- zinc blende phase of Al0.83Sc0.17N with 4.17% of the cations and 4.17% of the N atoms removed to form compensating vacancies, fully relaxed, single Al38Sc8N46 SQS: LDA (remark: the same calculation in HSE06 missed its lab check) theoretical band gap (counting any defect levels) 1.02 eV
- α-Al2O3 (R-3c), interstitial O, charge +1, spin 1/2, about C1 symmetry, nucleus: Al with 6 O at 1.81 to 1.98 Å, 2.44 Å from the atom with the most spin: HSE06 (remark: the isotropic part lacks core polarization) isotropic ²⁷Al HFCC 5.07 MHz, ²⁷Al anisotropic hyperfine constant b (A∥ = a + 2b) 1.62 MHz
- hydroxylated m-ZrO2(-111), bridging OH coverage 4.5 nm⁻², reaction [C6H6N]* + MoCl5 → Cl* + [C6H6N]MoCl4 at a full inhibitor layer of aniline (bound by aniline + OH* → C6H6N* + H2O; 2.3 per nm²), less one molecule per cell,, supercell area of 1.33 nm²: HSE06-D3(BJ)//r2SCAN+rVV10 (remark: not checked against measurements; other bonds change too) overall reaction energy, separated reactants to separated products -0.46 eV
- Zn substituting for Al at the Σ5 (310)[001] symmetric tilt grain boundary in CsCl-type RuAl, 1.18 solute atoms per nm²: r²SCAN (remark: not checked against measurements) segregation energy at the most favorable site relative to the corresponding bulk RuAl site, negative if segregating -0.69 eV
- otherwise clean Si(001)-2×1, reaction CH3* + H* → CH4(g) (recombinative desorption) at facing atoms of two dimer rows (Si-CH3 and Si-H), 2.36 nm² cell: transition-state theory on rev-vdW-DF2//r2SCAN+rVV10 (remark: r2SCAN+rVV10 missed its lab check on barriers; a bare dimer is flat rather than buckled in some state; a state with two lone dangling bonds may have a lower, spin-polarized form) log10 k (k in s⁻¹) at 400 °C -5.9, log10 k (k in s⁻¹) at 600 °C -1.5, log10 k (k in s⁻¹) at 800 °C 1.3, log10 k (k in s⁻¹) at 1000 °C 3.2
- pristine tungsten (110) substrate, Hf atom (in C10H9ClHf; bonded to 10 C and Cl, and to 3 W of the surface) of reacted HfCp2Cl2 (split into C10H9ClHf (on W), H (on W) and Cl (on W)), surface coverage 0.88 nm⁻²: r2SCAN+rVV10 (remark: other products may be lower) shortest Hf-C bond distance 2.41 Å, maximum bond distance r_max(Hf–C) 2.56 Å, d_Hf-Cl 2.62 Å, length of the shortest bond from hafnium to surface tungsten 2.98 Å, longest Hf–W(surf) bond length 3.32 Å, height h above the top non-H atom of the adsorbate-free slab 2.6 Å
- the aqueous cleavage of the Si-N bond of Si(NH2)2F-NHSiH3 (a cluster model of silicon nitride) by acid hydrolysis with H3O⁺, 1 further explicit water, etchant at 1 mol/L, associative path: ωB97M-V/SMD//B3LYP-D4 (remark: this method missed its lab check; the change with temperature is unreliable; probably overstates the barrier, as another protonated group would leave first; with so few waters the separated reactants lie too high, so the etchant seems too reactive; ωB97M-V's Si-N barriers are far below those from measured etch rates) overall free-energy barrier ΔG‡ (80 °C, largest climb from the reactants or any earlier minimum) 76.6 kJ mol⁻¹, log₁₀(k_TST/s⁻¹) per bond (80 °C, [etchant] = 1 M) 1.5, overall free-energy barrier ΔG‡ (160 °C, largest climb from the reactants or any earlier minimum) 79.5 kJ mol⁻¹, log₁₀(k_TST/s⁻¹) per bond (160 °C, [etchant] = 1 M) 3.4
- β-Si3N4, boron at an interstitial site, charge state +1, free-carrier scattering neglected, defect concentration 1 × 10²⁰ cm⁻³: HSE06 (partly with r2SCAN force constants) + T-matrix and Boltzmann transport (remark: the same calculation in r2SCAN missed its lab check on dopants that give free carriers; the defect's scattering is probably a little low; this method makes the pure crystal's conductivity far too high) average defect scattering rate of 2 THz phonons from the force-constant difference alone 0.74 ns⁻¹, average defect scattering rate of 3 THz phonons from the force-constant difference alone 13 ns⁻¹, average defect scattering rate of 4 THz phonons from the force-constant difference alone 13 ns⁻¹, average defect scattering rate of 6 THz phonons from the force-constant difference alone 120 ns⁻¹, average defect scattering rate of 8 THz phonons from the force-constant difference alone 110 ns⁻¹, average defect scattering rate of 12 THz phonons from the force-constant difference alone 130 ns⁻¹
- a free-standing (110) film of 8 cation layers cut from tetragonal (P42/nmc) HfO2, indexed on a 3.6 × 3.6 × 5.2 Å cell, in-plane lattice relaxed, with areas as cut, bare: r2SCAN+rVV10 (remark: not checked against measurements) surface energy γ (mean of both faces) 2.07 J/m2, relative energy with the bulk monoclinic (P21/c) phase set to zero 548.1 meV per cation, bulk energy difference ΔE, parent phase minus monoclinic (P21/c) phase 127.8 meV per cation, magnitude of the vacuum-level offset between the two faces 0.02 eV
- molybdenum silicide (Mo3Si) (Pm-3n), fluorine at an interstitial site, lowest-energy site, F referenced to HF with H2 as by-product: RPBE on rescaled r2SCAN geometries (remark: not checked against measurements) energy of solution ΔE_sol (ZPE not included) 5.09 eV, ΔE_sol (with r2SCAN ZPE correction) 5.06 eV
- SiI3OCH(CH3)2/TiSi2(021) adsorption system (C49 phase, Si outermost layer, axes ordered a < c < b): rev-vdW-DF2 ΔZPE_ads 0 eV, total net Bader charge summed over the adsorbate atoms -0.16 e, adsorption-induced work function shift Δφ for a surface area of 1.36 nm² per adsorbate -0.39 eV, top harmonic vibrational frequency of the adsorbed species 3022 cm^-1
- amorphous MoO3, OH coverage 4.1 nm⁻² (native MoOx model), tris(acetylacetonato)ruthenium adsorbed, supercell area of 1.46 nm²: r2SCAN+rVV10 (remark: an electron probably moves on adsorption; one patch of a glass that a learned potential made; the adsorbed molecule is an ion) shortest C–O distance between the molecule and the surface (C in the molecule, O in the surface) 2.74 Å, net molecular charge in the adsorbed state (Bader partitioning) 0.98 e
- initially bare TiN(100), then modified (N replaced by 2 O: 8.4 per nm²), recoil ejection of O from the surface, outermost O atom with 2 O-Ti bonds to the surface, 11.01 eV recoil along the outward surface normal, 0.71 nm² cell, 0 K, single trajectory: r2SCAN molecular dynamics local magnetic moment in the atomic spheres of the O at 57.23 fs 1.20 Bohr magnetons
- methylated amorphous SiO2 (a model of SiOCH), with 2.8 Si-CH3 and 1.4 OH per nm², inhibitor layer of (dimethylamino)dimethyl(octyl)silane (bound by SiMe2(nOct)(NMe2) + H* → SiC10H23* + C2H7N), 1.45 nm² cell: ωB97M-V//r2SCAN+rVV10 (remark: r2SCAN+rVV10 missed its lab check on layers' densities and losses; one more molecule would fit; one patch of a glass that a learned potential made; the slab may have a lower form) ΔE_rxn per added molecule, 0 → 0.7 nm⁻² -1.41 eV, ΔE_rxn per added molecule, 0.7 → 1.4 nm⁻² -0.34 eV
- a-InGaO (In:Ga = 1:1), O atom (neighbours Ga at 1.84 Å (which has 4 O), In at 2.08 Å (6 O), In at 2.10 Å (5 O); 2.47 Å from the defect) at an O vacancy (charge 0; the missing O was bonded to 3 In and 1 Ga; nearest metals Ga at 1.7 Å, In at 2.0 Å, In at 2.5 Å, In at 2.7 Å and In at 3.2 Å): HSE06 ΔSCF on r2SCAN geometries (remark: not checked against measurements; a learned potential made the glass; it may ionize in a larger cell) O 1s core-level shift (CLS) from the mean O binding energy in the pristine film -0.14 eV
- amorphous SiO_x network with stoichiometry x = 1.5 (represented by Si44O66), reaction Si-Si + HF → Si-F + H-Si of one molecule with one Si-Si bond, at one representative 2.33 Å bond, attacked Si coordinated to 1 O and 3 Si, leaving Si coordinated to 3 O and 1 Si at 105°, 110° and 115° to that bond: PBE0-D3(BJ) on r2SCAN+rVV10 geometries (remark: barely checked against measurements; the glass is a bond-switching model; other bonds change too; probably about 0.2 eV too low, to judge by coupled cluster on molecules) TS energy (relative to the isolated molecule and bare glass) 1.37 eV, reaction barrier measured from the molecule's most stable state beside the bond 1.23 eV
- aqueous cleavage of the Si-O bond of SiF3-OSi(CH3)3 (a cluster model of a silylated oxide or low-k film) by H3PO4, 3 added explicit waters, c(etchant) = 1 mol/L, along the associative path: LC-ωPBE-D3(BJ)/SMD//B3LYP-D4 (remark: this method missed its lab check) relative Gibbs energy of the pre-reactive complex (25 °C, separated reactants as zero) 33.2 kJ mol⁻¹, G(TS1) − G(separated reactants) for Si–O formation at 25 °C 36.8 kJ mol⁻¹, relative free energy ΔG of the adduct IM1 at 25 °C (separated reactants taken as zero) 20.9 kJ mol⁻¹, ΔG of TS2 vs. separated reactants (Si–O formation, 25 °C) 37.5 kJ mol⁻¹, Gibbs free energy of the second intermediate (adduct) relative to the separated reactants at 25 °C 23.7 kJ mol⁻¹, free energy of adduct intermediate IM3 with respect to the isolated reactants at 25 °C 21.5 kJ mol⁻¹
- La11Ni4In9 (Cmmm), r2SCAN structure, axes c < a < b: r2SCAN + SOC ballistic-limit conductance per cross-sectional area, current crossing the (111) plane 0.332 ×10¹⁵ S/m²
- β-Ga2O3 (C2/m), arsenic substituting for oxygen, 4-coordinate O site, mean O–Ga bond length 2.01 Å, spin-only moments 1 μB (charge +4) and 0 μB (charge +3): HSE06 (remark: it has rearranged away from the named sites; one charge is never the lowest (negative U); an unsure charge correction; one vibration describes it poorly; such barriers missed their lab check, and real ones can be far lower) classical electron-capture energy barrier from the crossing of the configuration-coordinate curves, initial charge +4 0.40 eV, Marcus electron-capture barrier, q = +4 0.11 eV
- a-TiO2 with an OH site density of 4.1 sites/nm², reaction O-H* + Hf(OiPr)4 → O-Hf(OiPr)3* + iPrOH (Hf(OiPr)4 = tetraisopropoxohafnium), 1.46 nm² supercell, gas pressure 10 Pa: transition-state theory on ωB97M-V//r2SCAN+rVV10 (remark: r2SCAN+rVV10 missed its lab check on sticking probabilities; no saddle was found; one patch of a glass that a learned potential made; the path is probably at a poor site) lg of the reactive collision probability at the surface at 250 °C 0.0
- isolated neutral B–Zn atom pair, energies in the center-of-mass system, collision at zero impact parameter, lowest state found: scalar-relativistic ωB97M-V (remark: not checked against measurements) r_min at 1 eV 1.689 Å, r_min at 3 eV 1.506 Å, r_min at 10 eV 1.229 Å, r_min at 30 eV 0.965 Å, r_min at 100 eV 0.706 Å, r_min at 300 eV 0.517 Å
- gas-phase reaction e + NHF2 → NF2 + H⁺ + 2e: ωB97M-V//ωB97X-D3(BJ) (remark: not checked against measurements) thermochemical onset at 0 K 16.55 eV
- conversion of aqueous [Hf(OH)6]²⁻ to [HfCl(OH)5]²⁻ and H2O by H⁺ and Cl⁻ ions: LC-ωPBE-D3(BJ)/SMD//B3LYP-D4 with no outer waters and a literature proton hydration energy (remark: not checked against measurements, and ωB97M-V/SMD's mean absolute error on binding constants is 8.1 log units) log10(Keq) at T = 25 °C 16.7
- amorphous InGaZnO4 cooled from the melt at 270 K/ps, Zn atom (bonded to 4 O; 3.74 Å from the defect) at an O vacancy (charge +2; the missing O was bonded to 1 In and 2 Zn; nearest metals Zn at 1.9 Å, Zn at 2.3 Å, In at 2.4 Å, Zn at 3.3 Å and In at 3.3 Å): r²SCAN (remark: not checked against measurements; a learned potential made the glass; without the cell's charged background, about 0.2 eV higher per unit of positive charge; with the core hole its sign may differ) Zn 1s BE shift (initial state only) vs. mean Zn BE of the defect-free film -0.10 eV, initial-state Zn 1s core-level shift (CLS) from the same atom's binding energy in the pristine structure 0.06 eV